Compound  Space group  Case  Theory  Remark  ΔEf [eV]
NaAgC2  P4/mmm  neutral Ag interstitial, 32-atom cell, from the pure elements  hybrid DFT (HSE06)  doubtful: it includes the strain energy of another functional's geometry  1.61
tetragonal HfNiAl₅  P4/mmm  neutral missing Ni atom, 28 atoms per supercell, pure elements as reference  DFT (r2SCAN)  -  2.32
trigonal KCdSbCl₆  P312  neutral interstitial Sb, 27 atoms per supercell, pure elements as reference  MACE-MPA-0 (machine-learned potential)  -  1.60
rhombohedral Co₃Cu₃Te₈  R-3m  neutral Cu antisite on the Te site (next to 2 Co and 2 Cu), 28 atoms per supercell, pure elements as reference  PET-OMat-S (machine-learned potential)  -  2.04
monoclinic Hf₄Nb₂Al₃C₃  C2/c  neutral C antisite on the Al site (site 1 of 2), 24 atoms per supercell, pure elements as reference  MACE-MPA-0 (machine-learned potential)  -  3.12
triclinic ZnCrPO₅  P-1  neutral missing O atom (site 1 of 3), 32 atoms per supercell, pure elements as reference  DFT (r2SCAN)  -  4.62
Mg3Rh3In  R-3m  neutral In-on-Mg antisite, 28-atom cell, from the pure elements  DFT (r2SCAN)  -  -0.33
hexagonal Zr₆CoSn₂  P-62m  neutral Co antisite on the Sn site, 27 atoms per supercell, pure elements as reference  DFT (r2SCAN)  -  2.17
tetragonal Ga₄P₃Sb  I-42m  neutral missing Sb atom, 32 atoms per supercell, pure elements as reference  SevenNet-0 (machine-learned potential)  -  1.98
orthorhombic WMoGe₄  Cmmm  neutral missing Mo atom, 36 atoms per supercell, pure elements as reference  PET-OMat-S (machine-learned potential)  -  2.23
hexagonal TaRu₃  P6₃/mmc  neutral missing Ta atom, supercell size: 24 atoms, chemical potential limit: Ru-rich  hybrid DFT (HSE06)  doubtful: it includes the strain energy of another functional's geometry  3.66
TiV2Si6  C222  neutral V vacancy, 36-atom cell, from the pure elements  MS-PBEl  doubtful: it includes the strain energy of another functional's geometry  3.67
trigonal Sc₆RuP₂  P31m  neutral H in an interstitial position, 27 atoms per supercell, pure elements as reference  BEEF-vdW  doubtful: it includes the strain energy of another functional's geometry  -0.48
orthorhombic CsVSe₃  C222₁  neutral missing Cs atom, 40 atoms per supercell, pure elements as reference  DFT (PBEsol)  -  3.12
tetragonal TaSiC₂  P-4m2  neutral C antisite on the Si site, 32 atoms per supercell, pure elements as reference  rev-vdW-DF2  doubtful: it includes the strain energy of another functional's geometry  4.27
rhombohedral In₃Ga₂Al₂P₇  R3m  neutral missing P atom (site 5 of 7), 42 atoms per supercell, pure elements as reference  DFT (PBEsol)  -  2.90
rhombohedral silver phosphate  R3c  neutral missing Ag atom, 32 atoms per supercell, pure elements as reference  MACE-MPA-0 (machine-learned potential)  -  0.13
Ag2AuSn  P4/mmm  neutral Sn-on-Au antisite, 32-atom cell, from the pure elements  PET-OMat-S (machine-learned potential)  -  0.59
monoclinic Mg₂ZrO₄  C2/m  neutral missing O atom (next to 2 Mg and 2 Zr), 42 atoms per supercell, pure elements as reference  DFT (r2SCAN)  -  6.76
In4Ga4Se7Te  Pm  neutral O interstitial, 32-atom cell, from the pure elements  MACE-MPA-0+D3(BJ) (machine-learned potential)  -  -2.35
monoclinic Hf₃Si₃N₈  C2  neutral missing Si atom (site 2 of 2), 28 atoms per supercell, pure elements as reference  DFT (r2SCAN)  doubtful: the cell, or its vacuum, may be too small for this result  8.32
Lu5Tl3  P63/mcm  neutral Tl-on-Lu antisite (8-fold site), 32-atom cell, Tl-rich  PET-OMat-S (machine-learned potential)  -  0.37
tetragonal MgPd₄In₃  I4/mmm  neutral missing Mg atom, 32 atoms per supercell, pure elements as reference  optB88-vdW  doubtful: it includes the strain energy of another functional's geometry  1.93
cubic WIr₇  Fm-3m  neutral missing Ir atom (next to 12 Ir), supercell size: 32 atoms, chemical potential limit: Ir-rich  OFR2  doubtful: it includes the strain energy of another functional's geometry  1.99
trigonal Cd₇HgS₆Te₂  P3m1  neutral missing S atom (site 6 of 6), 48 atoms per supercell, pure elements as reference  DFT (PBEsol)  -  2.29
MgZn5S5Se  Cm  neutral S vacancy (site 4 of 5), 36-atom cell, from the pure elements  DFT (PBEsol)  -  3.83
trigonal CoCuAl₄  P3m1  neutral missing Al atom (next to 12 Al), 24 atoms per supercell, pure elements as reference  DFT (r2SCAN)  -  0.76
BaCa6Mg2  P4/mmm  neutral Mg vacancy, 36-atom cell, from the pure elements  optPBE-vdW  doubtful: it includes the strain energy of another functional's geometry  0.42
YPd2Sn  P63/mmc  neutral Sn-on-Pd antisite, 32-atom cell, from the pure elements  r²SCAN+SOC  doubtful: it includes the strain energy of another functional's geometry  1.32
rhombohedral Sc₄Pt₂PdCu  R-3m  neutral Pd antisite on the Pt site, 32 atoms per supercell, pure elements as reference  hybrid DFT (HSE06)  doubtful: it includes the strain energy of another functional's geometry  0.84
triclinic Sb₂SeTe₂  P-1  neutral interstitial Sb, 30 atoms per supercell, pure elements as reference  r²SCAN+D3(BJ)  doubtful: it includes the strain energy of another functional's geometry  1.75
triclinic InGa₅Sb₆  P1  neutral missing Sb atom (site 2 of 6), 24 atoms per supercell, pure elements as reference  hybrid DFT (HSE06)  doubtful: it includes the strain energy of another functional's geometry  2.73